Computed values

Task: estimate the r²SCAN+rVV10 result for Br$_8$PtSr$_2$ [C2/m].
Answer: energy separation between the two highest valence bands 0.00 eV

Q: What does DFT (r2SCAN) give for O$_8$S$_2$SnSr [P$\bar{3}$]?
A: The energy separation between the two highest valence bands is 0.96 eV.

Task: estimate the DFT (r2SCAN) result for Cd$_2$O$_7$Rb$_2$Si$_2$ [P$\bar{3}$1m].
Answer: energy separation between the two highest valence bands 0.26 eV

Q: What does DFT (r2SCAN) give for F$_6$InY [Fm$\bar{3}$m]?
A: The energy separation between the two highest valence bands is 0.00 eV.

Q: What does DFT (r2SCAN) give for HgRh$_2$S$_4$ [Fd$\bar{3}$m]?
A: The energy separation between the two highest valence bands is 0.00 eV.

Q: What does DFT (r2SCAN) give for Ga$_{11}$La$_6$O$_{28}$Ta [C2]?
A: The energy separation between the two highest valence bands is 0.00 eV.

Q: What does DFT (r2SCAN) give for cesium tetramolybdate [P$\bar{1}$]?
A: The energy separation between the two highest valence bands is 0.00 eV.

Task: estimate the r²SCAN+rVV10 result for rubidium hexachlorostannate [Fm$\bar{3}$m].
Answer: energy separation between the two highest valence bands 0.00 eV

Q: What does r²SCAN+rVV10 give for AuCl$_6$Cs$_2$H [I4/mmm]?
A: The energy separation between the two highest valence bands is 0.00 eV.

Q: What does r²SCAN+rVV10 give for Cl$_5$ThTl [Immm]?
A: The energy separation between the two highest valence bands is 0.53 eV.

Task: estimate the DFT (r2SCAN) result for SrNb8O14 [Pbam].
Answer: energy separation between the two highest valence bands 0.00 eV

Task: estimate the DFT (r2SCAN) result for tetragonal magnesium cobalt hydride.
Answer: energy separation between the two highest valence bands 1.60 eV

Q: What does r²SCAN+rVV10 give for AlKS$_4$Sn [I$\bar{4}$]?
A: The energy separation between the two highest valence bands is 0.00 eV.

Task: estimate the DFT (r2SCAN) result for Co$_3$MgNb$_2$Sb$_3$ [Cc].
Answer: energy separation between the two highest valence bands 0.03 eV

Task: estimate the DFT (r2SCAN) result for CsHg4I [F-43m].
Answer: energy separation between the two highest valence bands 0.00 eV

Q: What does r²SCAN+rVV10 give for C$_7$H$_8$N$_2$S [P2$_1$/c]?
A: The energy separation between the two highest valence bands is 0.00 eV.